Simulation summary

Q: What does r2SCAN give for Sc<sub>2</sub>PdAl [#123]?
A: The real part ε<sub>1</sub> of the complex permittivity for 633 nm light is -2.8 and the imaginary part of the dielectric constant at a wavelength of 633 nm is 16.

Q: What does r2SCAN give for BaPdGa [P213]?
A: The real part ε<sub>1</sub> of the complex permittivity for 633 nm light is 2.5 and the imaginary part of the dielectric constant at a wavelength of 633 nm is 21.

Task: estimate the r2SCAN result for Pt<sub>6</sub>Cu<sub>5</sub>Si [#65].
Answer: real part ε<sub>1</sub> of the complex permittivity for 633 nm light -4.6 and imaginary part of the dielectric constant at a wavelength of 633 nm 20

Task: estimate the r2SCAN result for LaRhPdSb2 [P4/nmm].
Answer: real part ε<sub>1</sub> of the complex permittivity for 633 nm light 2.1 and imaginary part of the dielectric constant at a wavelength of 633 nm 10

Task: estimate the r2SCAN result for La<sub>3</sub>YAu<sub>2</sub> [#26].
Answer: real part ε<sub>1</sub> of the complex permittivity for 633 nm light -6.7 and imaginary part of the dielectric constant at a wavelength of 633 nm 21

Q: What does r2SCAN give for W<sub>3</sub>Si<sub>4</sub> [#139]?
A: The real part ε<sub>1</sub> of the complex permittivity for 633 nm light is 14 and the imaginary part of the dielectric constant at a wavelength of 633 nm is 25.

Q: What does r2SCAN give for Ta<sub>6</sub>Rh<sub>5</sub>Pd [#71]?
A: The real part ε<sub>1</sub> of the complex permittivity for 633 nm light is 2.1 and the imaginary part of the dielectric constant at a wavelength of 633 nm is 30.

Q: What does r2SCAN give for Mn<sub>2</sub>Cu<sub>4</sub>InSn [#166]?
A: The real part ε<sub>1</sub> of the complex permittivity for 633 nm light is -1.2 and the imaginary part of the dielectric constant at a wavelength of 633 nm is 15.

Task: estimate the r2SCAN result for ZrNi<sub>6</sub>Sn [#123].
Answer: real part ε<sub>1</sub> of the complex permittivity for 633 nm light -12 and imaginary part of the dielectric constant at a wavelength of 633 nm 24

Task: estimate the r2SCAN result for NiIrIn<sub>2</sub> [#123].
Answer: real part ε<sub>1</sub> of the complex permittivity for 633 nm light -0.50 and imaginary part of the dielectric constant at a wavelength of 633 nm 11

Q: What does r2SCAN give for CoRu<sub>2</sub>Al<sub>3</sub> [#123]?
A: The real part ε<sub>1</sub> of the complex permittivity for 633 nm light is -2.0 and the imaginary part of the dielectric constant at a wavelength of 633 nm is 10.

Task: estimate the r2SCAN result for Sm<sub>2</sub>MnGa<sub>6</sub> [#225].
Answer: real part ε<sub>1</sub> of the complex permittivity for 633 nm light 4.4 and imaginary part of the dielectric constant at a wavelength of 633 nm 27

Task: estimate the r2SCAN result for FeRh<sub>2</sub>Zn [#123].
Answer: real part ε<sub>1</sub> of the complex permittivity for 633 nm light 7.3 and imaginary part of the dielectric constant at a wavelength of 633 nm 26

Q: What does r2SCAN give for Bi<sub>6</sub>SbO<sub>12</sub> [#148]?
A: The real part ε<sub>1</sub> of the complex permittivity for 633 nm light is 5.2 and the imaginary part of the dielectric constant at a wavelength of 633 nm is 0.61.

Q: What does r2SCAN give for Ba<sub>2</sub>Au<sub>5</sub>Zn<sub>5</sub> [#47]?
A: The real part ε<sub>1</sub> of the complex permittivity for 633 nm light is -15 and the imaginary part of the dielectric constant at a wavelength of 633 nm is 12.

Q: What does r2SCAN+rVV10 give for La<sub>8</sub>Sb<sub>4</sub>AsTe<sub>3</sub> [#166]?
A: The real part ε<sub>1</sub> of the complex permittivity for 633 nm light is 9.4 and the imaginary part of the dielectric constant at a wavelength of 633 nm is 5.8.